Al3In3P2As3Sb in Pmm2, no. 25 by DFT (LDA) (remark: doubtful: it includes the strain energy of another functional's geometry) -> heat of formation -0.29 eV per atom
Rb3SiTe3 in C2/m, no. 12 by HLE17 -> harmonic mean of the directional hole effective masses 1.241 mₑ